Simulation summary

At the rev-vdW-DF2 level, CuCp adsorbed on Cu(111) shows a shortest bond from adsorbate Cu to surface Cu of 2.39 Å, a Cu-C bond length within the adsorbate of 2.19 Å and a C-C bond length within the adsorbate of 1.43 Å. According to rev-vdW-DF2, Cu(iPr-amd) adsorbed on Al-terminated θ-CuAl2(001) precovered with 21.9 Cu per nm² (1.83 nm² cell, iPr-amd: N,N'-diisopropylacetamidinate) (remark: the surface itself rearranges; the layer rearranges into a lower form than its reference; the layer is metastable) has a shortest bond from adsorbate Cu to surface Cu of 2.40 Å, a shortest bond from adsorbate N to surface Cu of 2.03 Å, a longest C-C bond length within the adsorbate of 1.53 Å, a Cu-N bond length within the adsorbate of 1.96 Å and a longest C-N bond length within the adsorbate of 1.50 Å.